Calculated properties

crystal; case; functional; remark; result
O3* → O2* + O* step on the (10-15) facet of Ru precovered with 1.2 DMPD per nm²; 1.69 nm² cell, dmpd: 2,4-dimethylpentadienyl; harmonic transition-state theory on r2SCAN+rVV10//rev-vdW-DF2; "the same calculation in rev-vdW-DF2 missed its lab check on clean surfaces' barriers; no saddle was found on the path"; log10 of the reaction probability per collision from the gas (300 °C, if the layer doesn't block it) 0.0
the reaction AlH3(N(CH3)3)* → AlH2(N(CH3)3)* + H* on Mo(110) precovered with 3.6 N(CH3)2 per nm²; 1.12 nm² cell; harmonic transition-state theory on optB88-vdW//rev-vdW-DF2; "the same calculation in rev-vdW-DF2 missed its lab check on clean surfaces' barriers; the layer rearranges into a higher form than its reference, and a lower one may exist; may be too fast, as any rise to the separated fragments isn't counted"; log10 of the reaction probability per collision from the gas (300 °C, if the layer doesn't block it) 0.0
the reaction (CH3)2NNH2* → CH3N(CH2)NH2* + H* on Rh(111) precovered with 2.5 Me-amd per nm²; 1.57 nm² cell, Me-amd: N,N'-dimethylacetamidinate; harmonic transition-state theory on RPBE//rev-vdW-DF2; "any barrier to entering the layer is left out; may be too fast, as any rise to the separated fragments isn't counted"; log10 of the reaction probability per collision from the gas (300 °C, if the layer doesn't block it) -20.5
reaction Cu(P(CH3)3)(acac)* → Cu(acac)* + P(CH3)3* on Al-terminated θ-CuAl2(001) precovered with 2.7 CH3CH(CH2)CH3 per nm²; 1.83 nm² cell, acac: acetylacetonate; harmonic transition-state theory on rev-vdW-DF2; "this method missed its lab check on clean surfaces' barriers; the saddle has no imaginary mode on a rigid slab; the surface itself rearranges; the search may have missed a lower arrangement of the layer; may be too fast, as any rise to the separated fragments isn't counted; further bonds break past the saddle"; log10 of the reaction probability per collision from the gas (300 °C, if the layer doesn't block it) 0.0
reaction Co(acac)2* → Co(CH3C(O)CHC(CH2)O)(acac)* + H* on Co/Si-terminated CoSi(100) precovered with 5.1 CH3 per nm²; 1.56 nm² cell, acac: acetylacetonate; harmonic transition-state theory on RPBE//rev-vdW-DF2; "any barrier to entering the layer is left out; may be too fast, as any rise to the separated fragments isn't counted"; log10 of the reaction probability per collision from the gas (300 °C, if the layer doesn't block it) -37.0
SiH2I2* → SiH2I* + I* step on Si-terminated CoSi2(111) at a PF3 precoverage of 1.8 nm⁻²; surface cell area 1.12 nm²; harmonic transition-state theory on optB88-vdW//rev-vdW-DF2; "the same calculation in rev-vdW-DF2 missed its lab check on clean surfaces' barriers; any barrier to entering the layer is left out"; log10 of the reaction probability per collision from the gas (300 °C, if the layer doesn't block it) -3.3
transfer of one hydrogen atom from CH3CH(CH3)OH* to the surface, leaving CH3C(CH3)OH*, on Ir(111) initially covered with 1.9 Cp rings/nm²; surface cell area 1.61 nm²; harmonic transition-state theory on r2SCAN+rVV10//rev-vdW-DF2; "the same calculation in rev-vdW-DF2 missed its lab check on clean surfaces' barriers; the layer has a lower arrangement that the search missed; any barrier to entering the layer is left out; may be too fast, as any rise to the separated fragments isn't counted"; log10 of the reaction probability per collision from the gas (300 °C, if the layer doesn't block it) -2.3
surface reaction TaF5(a) → TaF4(a) + F(a) on the Si termination of TaSi2(10-12) in the presence of 15.7 preadsorbed Si atoms per nm²; surface cell area 1.53 nm²; harmonic transition-state theory on r2SCAN+rVV10//rev-vdW-DF2; "the same calculation in rev-vdW-DF2 missed its lab check on clean surfaces' barriers; the layer has a lower arrangement that the search missed; the surface itself rearranges; the layer is metastable"; log10 of the reaction probability per collision from the gas (300 °C) 0.0
loss of CH3CH(CH2)CH3 from Al(CH3CH(CH2)CH3)2(EtCp)* to give Al(CH3CH(CH2)CH3)(EtCp)* and CH3CH(CH2)CH3* on the Al termination of Ni2Al3(10-11); -; harmonic transition-state theory on optB88-vdW//rev-vdW-DF2; "the same calculation in rev-vdW-DF2 missed its lab check on barriers; the barrier may be too low, as DFT didn't follow the whole path"; log10 of the reaction probability per collision from the gas (300 °C) 0.0
decomposition of surface-bound SiH3N(CH3)2 to surface-bound SiH2N(CH3)2 and H on Si-terminated MnP-type RhSi(011) (b < a < c) bearing a F precoverage of 10.1 per nm²; surface cell area 1.58 nm²; harmonic transition-state theory on RPBE//rev-vdW-DF2; "the layer has a lower arrangement that the search missed; the surface itself rearranges; counts from the reactant's rearranged layer; may include a further rebuilding of the surface; any barrier to entering the layer is left out; may be too fast, as any rise to the separated fragments isn't counted"; log10 of the reaction probability per collision from the gas (300 °C, if the layer doesn't block it) -8.4
the reaction CO2* → CO* + O* on Si-terminated Mo3Si(110) precovered with 3.0 CO per nm²; 1.35 nm² cell; harmonic transition-state theory on rev-vdW-DF2; "this method missed its lab check on clean surfaces' barriers; any barrier to entering the layer is left out"; log10 of the reaction probability per collision from the gas (300 °C, if the layer doesn't block it) -2.2
reaction Ti(N(CH3)2)3(Cp)* → Ti(N(CH3)2)3* + (Cp)* on Si-terminated C54-TiSi2(111) precovered with 8.8 Si per nm²; surface cell area 1.82 nm²; harmonic transition-state theory on RPBE//rev-vdW-DF2; "the search may have missed a lower arrangement of the layer; may be too fast, as any rise to the separated fragments isn't counted"; log10 of the reaction probability per collision from the gas (300 °C) -19.4